Simulation summary

1. Sc2Te3 [R-3c], non-spin-polarized: r2SCAN+rVV10 density 5.22 g/cm3, cohesive energy Ec 4.59 eV per atom; vs experiment: Sc2Te3 (hexagonal): density = 5.29 g/cm³ (298 K); Sc2Te3 (phase not stated): cohesive energy = 4.38 eV per atom (heats of formation)
2. LiMgCl3 [R3]: r2SCAN+rVV10 density 2.28 g/cm3, energy above the convex hull of competing phases 9 meV/atom, cohesive energy Ec 3.65 eV per atom
3. KLiZnSe2 [I-4m2]: r2SCAN, of the electrons alone refractive index 2.156
4. CaGd2Al2O7 [I4/mmm]: time-dependent LDA energy of the dominant peak in the electron energy-loss spectrum from time-dependent DFT 34.1 eV